First-principles data

- CdAl2Se4 (space group Fd-3m), As on Se's site: r²SCAN, against HSE06's band edges ionization energy of the deepest defect level, measured from the nearer band edge 0.89 eV, dopant's acceptor transition level relative to the VBM 0.89 eV
- Rb2AgRhCl6 (space group P-3m1), interstitial H: r²SCAN+rVV10, against HSE06's band edges ionization energy of the deepest defect level, measured from the nearer band edge 1.32 eV, E_C − E_D 1.45 eV, acceptor CTL w.r.t. VBM 1.32 eV
- K₂NiH₄ (space group I4/mmm), native H interstitial: r²SCAN, against HSE06's band edges ionization energy of the deepest defect level, measured from the nearer band edge 1.02 eV, H_i donor level below the CBM 2.06 eV, acceptor CTL w.r.t. VBM 2.65 eV
- K4UO5 (space group P-1), N on O's site: r²SCAN, against HSE06's band edges ionization energy of the deepest defect level, measured from the nearer band edge 2.01 eV, E_C − E_D 3.10 eV, E_A − E_V of the dopant 2.01 eV